First-principles data

Crystal	Space group	Case	Method	Remark	Result	observed
Pd	Fm-3m	(111) surface, 15.9 Å film	EAM (force field)	-	surface energy 1.22 J/m2	Pd (fcc, Fm-3m): mean surface energy 2.1 J/m²
ZrSnSTe₃	-	two-dimensional (2D) nanosheet	DFT (LDA)	-	density of states within about 0.4 eV of the Fermi level 0.321 states/eV per atom	-
(100)-oriented MnVO₄ surface	Cmmm, no. 65	6.3 Å film	PET-OMat-S (machine-learned potential)	-	surface energy 0.62 J/m2	-
(110)-oriented chalcopyrite copper gallium diselenide surface	I4̄2d, no. 122	11.9 Å film	DFT-PBEsol	-	surface energy 0.43 J/m2	-
K₃Ag₆NbP₂S₁₂	I222, no. 23	-	DFT-PBE	-	energy of formation -0.56 eV/atom	-
Al₃P₂As	Imm2, no. 44	S_As, 20% S	DFT-r2SCAN	-	lattice constant a 3.896 Å; lattice constant b 11.72 Å; lattice constant c 5.504 Å; mean distance from the doped site to its 4 nearest neighbours 2.438 Å; change in volume per atom -1.346 %	-
ε-iron monosilicide	P2₁3, no. 198	-	DFT-PBEsol	-	energy of formation -0.61 eV/atom	formation enthalpy -19.2 kcal/mol (298 K, listed as formation energy)
vulcanite copper monotelluride	Pmmn, no. 59	two-dimensional (2D) nanosheet, 4 layers	r²SCAN+D3(BJ)	-	cleavage energy 0.44 J/m2	-
ordered NaReAs₀.₅P₀.₅	P4mm, no. 99	S_P, under +3% of biaxial strain in the (001) plane, 1 in 4	DFT-PBE	-	density of states within about 0.4 eV of the Fermi level 0.537 states/eV per atom	-
TiMoN	I4₁md, no. 109	Bi_Mo, 25% Bi	DFT-PBEsol	-	density of states within about 0.4 eV of the Fermi level 0.672 states/eV per atom	-
(101̄0)-oriented AgCu₂ surface	P3̄m1, no. 164	7.0 Å film	PET-OMat-S (machine-learned potential)	-	surface energy 1.11 J/m2	-
BaNa₂S₂	P3̄m1, no. 164	V_S⁰, 30-atom cell	DFT-PBEsol	-	mean outward shift of the defect site's first shell of neighbours 0.010 Å; largest shift of a host atom 0.074 Å	-
MnP (manganese phosphide)	Pnma, no. 62	(100) surface, 5.2 Å film	DFT-PBEsol	-	density of states within about 0.2 eV of the Fermi level 0.711 states/eV per atom; spin polarisation near the Fermi level -16.43 %; largest spin moment on one atom 2.171 μB	-
(110)-oriented IrInBi surface	F4̄3m, no. 216	11.4 Å film	DFT-PBE	-	density of states within about 0.2 eV of the Fermi level 0.541 states/eV per atom	-
vacancy-ordered double perovskite Cs2SnCl6	Fm-3m	(111) surface, 17.9 Å film	HSE06@PBE	-	ionization energy 7.79 eV	-
Cu2InAlO4	P-3m1	-	PBE+D3	doubtful: it includes the strain energy of another functional's geometry	energy of formation -1.48 eV/atom	-